Calculated properties

When the initial uptake of MoO2Cl2 after the inhibitor butylphosphonic acid (100 Pa; a full layer wherever it stays) on pair of bare Cu(111) and, as its reference, amorphous HfO2 with 6.7 OH/nm² (at 10 Pa precursor) is calculated with transition-state theory on rev-vdW-DF2//r2SCAN+rVV10 (no better than guessing on published processes) (remark: this method missed its lab check on sticking probabilities; first steps on ideal surfaces, not a film's selectivity; one patch of a glass that a learned potential made; the limits are for a further step that takes 1 s or no time; this approach missed its lab check on selectivity; uptake on Cu(111) is rough; uptake on HfO2 is rough), the lower limit of log10 of the uptake rate on Cu(111) over that on HfO2 (400 °C) is -9.4, the lower limit of log10 of the uptake rate on Cu(111) over that on HfO2 (550 °C) is -3.3, the upper limit of log10 of the uptake rate on Cu(111) over that on HfO2 (400 °C) is -7.8 and the upper limit of log10 of the uptake rate on Cu(111) over that on HfO2 (550 °C) is 6.1.